First-principles data

compound & system & method & remark & result \\
\hline
isolated V⁰–Kr⁰ atom pair & vs. Ecm, classical scattering on the repulsive part of V(r), lowest state found & scalar-relativistic LDA & not checked against measurements & cross section for momentum transfer at an energy of 100 eV 4.05 Å²; cross section for momentum transfer at an energy of 300 eV 2.45 Å²; cross section for momentum transfer at an energy of 1000 eV 1.25 Å²; cross section for momentum transfer at an energy of 3000 eV 0.613 Å² \\
isolated Ru⁰–Os⁰ atom pair & vs. Ecm, classical scattering on the repulsive part of V(r), lowest state found & scalar-relativistic PBE0 & not checked against measurements & cross section for momentum transfer at an energy of 100 eV 4.76 Å²; cross section for momentum transfer at an energy of 300 eV 3.28 Å²; cross section for momentum transfer at an energy of 1000 eV 1.97 Å²; cross section for momentum transfer at an energy of 3000 eV 1.12 Å² \\
an isolated pair of neutral Li and Al atoms & lowest electronic state found, classical scattering by the repulsive part of the potential, by centre-of-mass energy & scalar-relativistic MP2 & not checked against measurements & cross section for momentum transfer at an energy of 100 eV 1.34 Å²; cross section for momentum transfer at an energy of 300 eV 0.628 Å²; cross section for momentum transfer at an energy of 1000 eV 0.202 Å²; cross section for momentum transfer at an energy of 3000 eV 0.0608 Å² \\
an isolated pair of neutral N and Sn atoms & lowest electronic state found, classical scattering by the repulsive part of the potential, by centre-of-mass energy & scalar-relativistic LDA & not checked against measurements & cross section for momentum transfer at an energy of 100 eV 2.88 Å²; cross section for momentum transfer at an energy of 300 eV 1.67 Å²; cross section for momentum transfer at an energy of 1000 eV 0.824 Å²; cross section for momentum transfer at an energy of 3000 eV 0.367 Å² \\
isolated H⁰–Ba⁰ atom pair & vs. Ecm, classical scattering on the repulsive part of V(r), lowest state found & scalar-relativistic MP2 & not checked against measurements; less sure, as one determinant describes the pair poorly & cross section for momentum transfer at an energy of 1000 eV 0.225 Å²; cross section for momentum transfer at an energy of 3000 eV 0.0729 Å² \\
an isolated pair of neutral Ni and In atoms & lowest electronic state found, classical scattering by the repulsive part of the potential, by centre-of-mass energy & scalar-relativistic MP2 & not checked against measurements; far from CCSD(T), as second order isn't enough & cross section for momentum transfer at an energy of 100 eV 4.33 Å²; cross section for momentum transfer at an energy of 300 eV 2.75 Å² \\
isolated B⁰–Ti⁰ atom pair & vs. Ecm, classical scattering on the repulsive part of V(r), lowest state found & scalar-relativistic r²SCAN & not checked against measurements & cross section for momentum transfer at an energy of 100 eV 1.84 Å²; cross section for momentum transfer at an energy of 300 eV 1.02 Å²; cross section for momentum transfer at an energy of 1000 eV 0.419 Å²; cross section for momentum transfer at an energy of 3000 eV 0.163 Å² \\
isolated Na⁰–Ti⁰ atom pair & vs. Ecm, classical scattering on the repulsive part of V(r), lowest state found & scalar-relativistic PBE0 & not checked against measurements & cross section for momentum transfer at an energy of 100 eV 2.88 Å²; cross section for momentum transfer at an energy of 300 eV 1.49 Å²; cross section for momentum transfer at an energy of 1000 eV 0.689 Å²; cross section for momentum transfer at an energy of 3000 eV 0.299 Å² \\